{"compound": "CdCoO₂", "space_group": "No. 47", "method": "PBEsol", "mean density of states in a window of roughly ±0.4 eV centred on E_F [states/eV per atom]": 0.903, "largest atomic spin magnetic moment [Bohr magnetons]": 2.422}
{"compound": "Hf₂Si₂PI", "space_group": "No. 99", "system": "ε_[001] = -1%, uniaxial", "method": "PBEsol", "length of lattice vector a [angstrom]": 3.567, "cell parameter along the c axis [angstrom]": 8.764, "density [g/cm³]": 8.502, "mean nearest-neighbour distance [angstrom]": 2.661, "shortest P–neighbor distance in the first coordination shell [angstrom]": 2.652, "longest P–neighbour distance in the first coordination sphere [angstrom]": 2.652}
{"compound": "SnZnO₂", "space_group": "No. 156", "method": "SevenNet-0 (machine-learned potential)", "formation energy per atom [eV per atom]": -1.19}
{"compound": "MgGaSe₂I", "space_group": "No. 10", "method": "PBEsol", "cell volume per atom [Å3/atom]": 27.2}
{"compound": "δ-molybdenum mononitride", "space_group": "No. 186", "system": "biaxially strained by -1.2% in the (0001) plane", "method": "PET-MAD-S 1.6 (machine-learned potential)", "total energy per atom referenced to zero strain [meV/atom]": 3.928, "direction-averaged in-plane stress σ_ip (positive for tension) [GPa]": -5.348}
{"compound": "Ge₃Zr₂TiO₉", "space_group": "No. 38", "method": "PBEsol", "cell volume per atom [Å3/atom]": 13.3}
{"compound": "InGa2AlO6", "space_group": "R3", "system": "-4.5% biaxial strain in the (0001) plane, other dimensions held", "method": "LDA", "remark": "doubtful", "directional harmonic mean hole mass ⟨1/m_h*⟩⁻¹ [m₀]": 2.124}
{"compound": "α-alane (aluminum hydride)", "method": "PET-OMAD-S (machine-learned potential)", "lowest Γ-point phonon frequency excluding acoustic modes (imaginary reported as negative) [cm-1]": 272.3}
{"compound": "InGaSb2", "space_group": "C222", "method": "PBEsol", "length of lattice vector a [angstrom]": 3.167, "cell length b [angstrom]": 23.68, "cell parameter along the c axis [angstrom]": 7.940, "density [g/cm³]": 7.161, "mean nearest-neighbour distance [angstrom]": 2.876, "shortest Ga–neighbor distance in the first coordination shell [angstrom]": 2.839}
{"compound": "Al2PAs", "space_group": "P-4m2", "method": "PBE", "directional harmonic mean hole mass ⟨1/m_h*⟩⁻¹ [m₀]": 0.281}
{"compound": "SnSi₄", "space_group": "No. 8", "system": "biaxially strained by +1% in the (010) plane", "method": "GFN1-xTB (tight binding)", "total energy per atom referenced to zero strain [meV/atom]": 2.295, "direction-averaged in-plane stress σ_ip (positive for tension) [GPa]": 1.535}
{"compound": "tetragonal zirconia", "system": "biaxially strained by -4.5% in the (100) plane", "method": "GW (G0W0@PBE)", "theoretical VBM–CBM gap [eV]": 5.16, "observed": "unstrained ZrO2 (tetragonal, P42/nmc): band gap 5.8 eV"}
{"compound": "Zn (zinc)", "space_group": "No. 191", "method": "LDA", "mean density of states in a window of roughly ±0.2 eV centred on E_F [states/eV per atom]": 0.308, "mean magnitude of the group velocity on the Fermi surface [10⁵ m/s]": 12.35}
{"compound": "TbGaAs", "space_group": "No. 187", "method": "MACE-MPA-0 (machine-learned potential)", "remark": "without LO-TO splitting", "maximum zone-center phonon frequency (no LO-TO splitting) [cm-1]": 200}
{"compound": "AuPdSn2", "space_group": "P3m1", "method": "r2SCAN", "mean density of states in a window of roughly ±0.4 eV centred on E_F [states/eV per atom]": 0.360}
{"compound": "rosiaite-type calcium metaantimonate", "method": "PBE", "conduction-band effective mass [m₀]": 0.41}
{"compound": "MoPtNi", "space_group": "No. 44", "method": "MACE-MPA-0 (machine-learned potential)", "cell volume per atom [Å3/atom]": 14.0}
{"compound": "AgCuAl₆", "space_group": "No. 187", "system": "P = 2.5 GPa", "method": "PBEsol", "mean density of states in a window of roughly ±0.2 eV centred on E_F [states/eV per atom]": 0.411}
{"compound": "4H-Ge", "space_group": "P63/mmc", "system": "+3% biaxial strain in the (10-10) plane, other dimensions held", "method": "PBEsol", "total energy per atom referenced to zero strain [meV/atom]": 20.73, "direction-averaged in-plane stress σ_ip (positive for tension) [GPa]": 4.502}
{"compound": "B6As5N", "space_group": "P31m", "method": "MACE-MPA-0+D3(BJ) (machine-learned potential)", "VRH shear modulus G [GPa]": 83.61, "Hill-averaged Young's modulus [GPa]": 211.5, "elastic tensor component C11 [GPa]": 264.9, "elastic tensor component C12 [GPa]": 104.5, "elastic tensor component C13 [GPa]": 67.89, "elastic tensor component C33 [GPa]": 342.3}
{"compound": "Heusler MgNi₂In", "system": "biaxially strained by -0.75% in the (001) plane", "method": "MACE-MPA-0 (machine-learned potential)", "cell volume per atom [Å3/atom]": 14.8}
{"compound": "RuCoAl₂", "space_group": "No. 123", "method": "LAK", "mean density of states in a window of roughly ±0.2 eV centred on E_F [states/eV per atom]": 0.432, "mean magnitude of the group velocity on the Fermi surface [10⁵ m/s]": 4.989}
{"compound": "AuCuSn₂", "space_group": "No. 156", "system": "-3.6% biaxial strain in (0001), no Poisson relaxation", "method": "optB88-vdW", "mean density of states in a window of roughly ±0.4 eV centred on E_F [states/eV per atom]": 0.327, "total energy per atom referenced to zero strain [meV/atom]": 33.23, "direction-averaged in-plane stress σ_ip (positive for tension) [GPa]": -7.504}
{"compound": "La₂TiMnO₆", "space_group": "No. 225", "method": "WC", "magnetic moment [μ_B/atom]": 0.10}